HSE gives Wᵢ in m-hafnium oxide (charge +1, spin 1/2, about C1 symmetry, nucleus: Hf with 7 O at 2.07 to 2.31 Å and 1 W at 2.59 Å, 2.59 Å from the atom with the most spin) (remark: hardly checked against measurements for such a metal; the isotropic part lacks core polarization) an isotropic hyperfine coupling constant of ¹⁷⁷Hf of 3.76 MHz and a ¹⁷⁷Hf anisotropic hyperfine parameter b (A∥ = a + 2b) of 1.22 MHz.